r2SCAN predicts that 2H-NbSe2 (P63/mmc) has a shear modulus of 19 GPa and a Young's modulus of 49 GPa. r2SCAN+rVV10 gives rhombohedral dysprosium selenide (Dy<sub>3</sub>Se<sub>2</sub>) (R-3m, No. 166) a shear modulus of 40 GPa and a Young's modulus of 100 GPa. r2SCAN+rVV10 gives trigonal lithium zinc sulfide (Li<sub>2</sub>ZnS<sub>2</sub>) (P3m1, No. 156) a shear modulus of 13 GPa and a Young's modulus of 36 GPa. r2SCAN+U predicts that cubic lithium bismuth nickel oxide (Li<sub>2</sub>BiNi<sub>3</sub>O<sub>8</sub>) (P4<sub>3</sub>32, No. 212) has a shear modulus of 37 GPa and a Young's modulus of 101 GPa. r2SCAN predicts that hexagonal YPtIn intermetallic (P-62m, No. 189) has a shear modulus of 37 GPa and a Young's modulus of 99 GPa. r2SCAN gives rhombohedral vanadium tungsten carbide (VW<sub>2</sub>C<sub>2</sub>) (R-3m, No. 166) a shear modulus of 153 GPa and a Young's modulus of 397 GPa. r2SCAN+rVV10 predicts that hexagonal potassium zinc arsenide (KZnAs) (P-6m2, No. 187) has a shear modulus of 26 GPa and a Young's modulus of 64 GPa. PBEsol predicts that half-Heusler TiNiSb has a shear modulus of 64 GPa and a Young's modulus of 167 GPa. r2SCAN predicts that Sc5SbTe5 (C2/m) has a shear modulus of 36 GPa and a Young's modulus of 90 GPa. r2SCAN+rVV10 gives Na2PbO2 (Pbcn) a shear modulus of 16 GPa and a Young's modulus of 42 GPa. r2SCAN gives NiAs-type manganese antimonide (P6<sub>3</sub>/mmc, No. 194) a shear modulus of 34 GPa and a Young's modulus of 84 GPa. r2SCAN gives hexagonal Fe<sub>6</sub>Si<sub>2</sub>B (P-62m, No. 189) a shear modulus of 105 GPa and a Young's modulus of 269 GPa. r2SCAN gives aluminum nitride (AlN) a shear modulus of 133 GPa and a Young's modulus of 329 GPa. In experiments on it, the shear modulus is 131 GPa (ceramic, average over several tests, plate impact tests) and the Young's modulus is 345 GPa (bulk value). r2SCAN gives monoclinic LiCa<sub>3</sub>Ni intermetallic (P2<sub>1</sub>/m, No. 11) a shear modulus of 9 GPa and a Young's modulus of 24 GPa. r2SCAN+U gives orthorhombic SrCu(AsO<sub>4</sub>)F (P2<sub>1</sub>2<sub>1</sub>2<sub>1</sub>, No. 19) a shear modulus of 29 GPa and a Young's modulus of 76 GPa. r2SCAN predicts that Li4TiO4 (Cmcm) has a shear modulus of 46 GPa and a Young's modulus of 117 GPa. r2SCAN+U gives monoclinic aluminum vanadium oxide (AlV<sub>3</sub>O<sub>9</sub>) (C2/c, No. 15) a shear modulus of 35 GPa and a Young's modulus of 85 GPa. r2SCAN+rVV10 predicts that orthorhombic thallium tin selenide (TlSn<sub>2</sub>Se<sub>3</sub>) (Immm, No. 71) has a shear modulus of 17 GPa and a Young's modulus of 47 GPa. r2SCAN+rVV10 gives monoclinic Hf<sub>2</sub>(PO<sub>4</sub>)<sub>2</sub>(SeO<sub>4</sub>) (Pc, No. 7) a shear modulus of 38 GPa and a Young's modulus of 89 GPa. r2SCAN predicts that rhombohedral calcium copper silicide (Ca<sub>2</sub>CuSi) (R3m, No. 160) has a shear modulus of 16 GPa and a Young's modulus of 42 GPa. r2SCAN gives orthorhombic MgCd<sub>2</sub>Se<sub>2</sub>S (Cmc2<sub>1</sub>, No. 36) a shear modulus of 16 GPa and a Young's modulus of 45 GPa. PBEsol predicts that SrHf3N4 (P63/mmc) has a shear modulus of 147 GPa and a Young's modulus of 358 GPa. r2SCAN+rVV10 gives trigonal cerium zirconium oxide (Ce<sub>2</sub>ZrO<sub>6</sub>) (P-3m1, No. 164) a shear modulus of 91 GPa and a Young's modulus of 238 GPa. r2SCAN+rVV10 gives rhombohedral ScSbSe<sub>2</sub> (R-3m, No. 166) a shear modulus of 19 GPa and a Young's modulus of 51 GPa. r2SCAN gives hexagonal LaZnAl intermetallic (P6<sub>3</sub>mc, No. 186) a shear modulus of 42 GPa and a Young's modulus of 104 GPa. r2SCAN gives monoclinic Fe<sub>7</sub>Ni<sub>2</sub> intermetallic (C2/m, No. 12) a shear modulus of 82 GPa and a Young's modulus of 214 GPa. r2SCAN predicts that orthorhombic yttrium rhodium silicide (YRh<sub>3</sub>Si<sub>2</sub>) (Imma, No. 74) has a shear modulus of 103 GPa and a Young's modulus of 262 GPa. r2SCAN+U gives trigonal barium strontium iron oxide (BaSrFe<sub>4</sub>O<sub>8</sub>) (P-31m, No. 162) a shear modulus of 35 GPa and a Young's modulus of 93 GPa. r2SCAN predicts that tetragonal LuCuAsO (P4/nmm, No. 129) has a shear modulus of 35 GPa and a Young's modulus of 92 GPa. r2SCAN predicts that orthorhombic SrGa<sub>2</sub>As<sub>2</sub>O<sub>7</sub> (Pnma, No. 62) has a shear modulus of 21 GPa and a Young's modulus of 56 GPa. r2SCAN gives aragonite CaCO3 (Pnma) a shear modulus of 39 GPa and a Young's modulus of 99 GPa. In the lab, it shows a shear modulus of 38.5 GPa (aragonite, single crystal, 298 K, isotropic aggregate value) and a Young's modulus of 92.6 GPa (aragonite). r2SCAN gives Ca3ZnO (Pm-3m) a shear modulus of 31 GPa and a Young's modulus of 77 GPa.